Crystal & Space group & System & experiment & Method & Result \\
\hline
cubic diamond (carbon) & - & biaxial ε$_{∥}$ = -0.75%, (111) plane & unstrained C (diamond, Fd-3m): electronic permittivity = 5.66, refractive index = 2.419 (at 589 nm, yellow light); unstrained C (graphite, P63/mmc): size of the birefringence = 0.5 (single crystal) & GGA-PBE & lowest optical phonon at the zone centre (negative if imaginary) 1295 cm⁻¹; mean electronic relative permittivity 5.836; long-wavelength refractive index (mean over directions) 2.416; birefringence (extraordinary less ordinary index) 0.021 \\
Ag2ZnSnS4 & I-42m & +1.8% shear strain between [110] and [001] & - & GGA-PBE & lowest optical phonon at the zone centre (negative if imaginary) 44.62 cm⁻¹ \\
TiSi & Cmmm & +3% biaxial strain in the (001) plane & - & r2SCAN meta-GGA & lowest optical phonon at the zone centre (negative if imaginary) 132.4 cm⁻¹ \\
ScY & P$\bar{6}$m2, No. 187 & biaxial ε$_{∥}$ = +2.4%, (0001) plane & - & PET-MAD-S 1.6 (machine-learned potential) & lowest optical phonon at the zone centre (negative if imaginary) 111.3 cm⁻¹ \\
AlInPAs & P3m1, No. 156 & - & - & PET-MAD-S 1.6 (machine-learned potential) & lowest optical phonon at the zone centre (negative if imaginary) 73.06 cm⁻¹ \\
VGeSi & Fdd2, No. 43 & - & - & MACE-MPA-0 (machine-learned potential) & lowest optical phonon at the zone centre (negative if imaginary) 125.1 cm⁻¹ \\
Cd$_{2}$SeS & P$\bar{4}$m2, No. 115 & biaxial ε$_{∥}$ = +0.75%, (001) plane & - & GGA-PBEsol & lowest optical phonon at the zone centre (negative if imaginary) 47.74 cm⁻¹ \\
CoMnB$_{2}$ & I$\bar{4}$m2, No. 119 & - & - & SevenNet-l3i5 (machine-learned potential) & lowest optical phonon at the zone centre (negative if imaginary) 114.0 cm⁻¹ \\